Simulation summary

Task: estimate the GFN1-xTB (tight binding) result for ordered Ge0.125Si0.875C in R3m (+1.6% biaxial strain in the (0001) plane, other dimensions held).
Answer: CBM effective mass 0.58 m₀

Task: estimate the PBE result for ZrPtGe in F-43m.
Answer: CBM effective mass 1.11 m₀

Task: estimate the GFN1-xTB (tight binding) result for a two-dimensional structure of W2MoS6.
Answer: CBM effective mass 0.48 m₀

Task: estimate the LDA result for AuAlSe2 in Pmn21 (+2.4% uniaxial strain along [100], other dimensions held).
Answer: CBM effective mass 0.28 m₀

Q: What does PBE give for K3TeF in Pm-3m (+2.4% biaxial strain in the (001) plane, other dimensions held)?
A: The CBM effective mass is 0.28 m₀.

Task: estimate the AM05 result for Sc2InGaO6 in R3 (+3% uniaxial strain along [1-100]).
Answer: CBM effective mass 0.44 m₀

Q: What does LDA give for Na3H6TaO7 in R3 (+0.8% biaxial strain in the (0001) plane)?
A: The CBM effective mass is 0.54 m₀.

Q: What does GLLB-SC give for Cd5PbS6 in Cm?
A: The CBM effective mass is 0.33 m₀.

Q: What does PBEsol give for BaSrHf2O6 in Fm-3m (on the lattice of BaSrTi2O6)?
A: The CBM effective mass is 0.41 m₀.

Task: estimate the LDA result for Sr2HfZrO6 in I4/m (+1.6% biaxial strain in the (001) plane, other dimensions held).
Answer: CBM effective mass 0.62 m₀

Q: What does PBEsol give for ordered OsGe0.25Si0.75 in R3 (+3% biaxial strain in the (11-20) plane) (remark: doubtful: the gap is so narrow that the bands may be inverted)?
A: The CBM effective mass is 1.25 m₀.

Task: estimate the PBE result for Li2WO4 in Fd-3m.
Answer: CBM effective mass 2.67 m₀

Task: estimate the PBE+D4 result for InGa2AlSe4 in P3m1 (-1% biaxial strain in the (0001) plane).
Answer: CBM effective mass 0.48 m₀

Q: What does PBEsol give for GeC7 in P-43m (-1% biaxial strain in the (001) plane)?
A: The CBM effective mass is 0.43 m₀.

Task: estimate the PBEsol result for Ga2AlAs3 in P-4m2 (+4.5% biaxial strain in the (110) plane) (remark: doubtful: the gap is so narrow that the bands may be inverted).
Answer: CBM effective mass 0.03 m₀

Task: estimate the LDA result for ordered WS1.25Te0.75 in Pm (at 4 GPa).
Answer: CBM effective mass 0.43 m₀

Q: What does PBE give for HfTiPt2S8 in C2/m (remark: doubtful: the gap is so narrow that the bands may be inverted)?
A: The CBM effective mass is 0.45 m₀.

Task: estimate the PBEsol result for Hf2ZrTiO8 in C222 (+3.6% biaxial strain in the (001) plane) (remark: doubtful).
Answer: CBM effective mass 0.98 m₀

Task: estimate the PBE+D3(BJ) result for ordered Sn0.75Si0.25Se2 in P-3m1 (remark: doubtful: the gap is so narrow that the bands may be inverted).
Answer: CBM effective mass 0.32 m₀

Task: estimate the PBE result for Li2BiNbO6 in Amm2 (+3% uniaxial strain along [010], other dimensions held) (remark: doubtful).
Answer: CBM effective mass 0.66 m₀

Task: estimate the PBE result for PbSrTi2O6 in P4/mmm (remark: doubtful).
Answer: CBM effective mass 0.64 m₀

Q: What does PBEsol give for Na3Ba3BiP2 in P-6 (+1.8% shear strain between [0001] and [11-20])?
A: The CBM effective mass is 0.21 m₀.

Q: What does LDA (VWN) give for AlBNAs in P-6m2 (+0.5% biaxial strain in the (0001) plane)?
A: The CBM effective mass is 0.25 m₀.

Task: estimate the PBEsol result for Zn6SSe4Te in P3m1.
Answer: CBM effective mass 0.09 m₀